First-principles data

| compound | case | theory | remark | ΔE of ligand uptake [eV] |
|---|---|---|---|---|
| β-phase ZrF4(-111) | reaction ZrH3* + F* + H2(g) → ZrH4* + HF(g) at a top Zr atom (originally bonded to 6 F), 1.80 nm² cell | RPBE//r2SCAN+rVV10 | not checked against measurements | 1.19 |
| fluorinated In2O3(111) surface of the bixbyite phase at a F coverage of 3.4 nm⁻² | reaction In* + F* + H2O(g) → In(OH)* + HF(g) at a top In atom (originally bonded to 3 O and 3 F), 1.78 nm² cell | r2SCAN+rVV10 | not checked against measurements | 0.14 |
| 6-fold site of α-AlF3(01-12) | reaction Al* + F* + C2H6(g) → Al(C2H5)* + HF(g) at a top Al atom (originally bonded to 6 F), 1.92 nm² cell | HSE06-D3(BJ)//r2SCAN+rVV10 | not checked against measurements | 2.03 |
| amorphous ZrF4 | reaction Zr(hfac)2* + F* + Hhfac(g) → Zr(hfac)3* + HF(g) at a top Zr atom (originally bonded to 6 F), 1.39 nm² cell | r2SCAN+rVV10 | not checked against measurements; a state may be metastable; crowded by its periodic images; one site of one small amorphous model | 0.48 |
| ZnF2(110) with a single extra ZnF2 formula unit | reaction Zn(HCOO)* + F* + HCOOH(g) → Zn(HCOO)2* + HF(g) at the added Zn atom (originally bonded to 5 F), 1.65 nm² cell | ωB97M-V//r2SCAN+rVV10 | not checked against measurements | -0.53 |
| bare rutile SnO2(110) | reaction Sn(acnac)2* + Hacnac(g) → Sn(acnac)3* + H* (on O) (acnac = 4-iminopent-2-en-2-olate) at a top Sn atom (originally bonded to 5 O), 1.29 nm² cell | rev-vdW-DF2//r2SCAN+rVV10 | not checked against measurements; a state may be metastable; crowded by its periodic images; sensitive to the slab's thickness | -1.09 |
| (110) face of rutile TiO2 without adsorbates | reaction Ti(OiPr)* + iPrOH(g) → Ti(OiPr)2* + H* (on O) at a top Ti atom (originally bonded to 5 O), 1.15 nm² cell | rev-vdW-DF2//r2SCAN+rVV10 | not checked against measurements; a state may be metastable; sensitive to the slab's thickness | 0.00 |
| amorphous SiO2 with 1.4 free OH per nm² | reaction Si* + H(Me2amd)(g) → Si(Me2amd)* + H* (on O) (Me2amd = N,N'-dimethylacetamidinate) at a top Si atom (originally bonded to 4 O), 1.45 nm² cell | rev-vdW-DF2//r2SCAN+rVV10 | not checked against measurements; another Si also takes a fifth neighbour, which the equation doesn't show; one patch of a glass that a learned potential made; the site is in a strained three-membered ring; the surface is metastable, as it has a lower form | -1.60 |
| fluorinated α-Al2O3(0001), with 15.3 F per nm² | reaction Al* + F* + CH3SH(g) → Al(SCH3)* + HF(g) at a top Al atom (originally bonded to 3 O and 3 F), 1.37 nm² cell | r2SCAN+rVV10 | not checked against measurements | 1.68 |
| 5-fold site on the ScF3(100) surface | reaction Sc* + F* + CF3COOH(g) → Sc(CF3COO)* + HF(g) at a top Sc atom (originally bonded to 5 F), 1.62 nm² cell | r2SCAN+rVV10 | not checked against measurements; includes a rearrangement of the surface | -0.75 |
| GaN(0001), with three Cl for every four top Ga atoms | reaction GaBr* + Cl* + HBr(g) → GaBr2* + HCl(g) at a top Ga atom (originally bonded to 3 N and 2 Cl), 1.05 nm² cell | HSE06-D3(BJ)//r2SCAN+rVV10 | not checked against measurements; the polar slab has an unscreened field | -0.15 |
| (111)-oriented Cu2O with a clean surface | reaction CuCl(CO)* + CO(g) → CuCl(CO)2* at a top Cu atom (originally bonded to 1 O), 1.24 nm² cell | HSE06-D3(BJ)//r2SCAN+rVV10 | not checked against measurements; a state may be metastable; its electronic state is in doubt | -0.78 |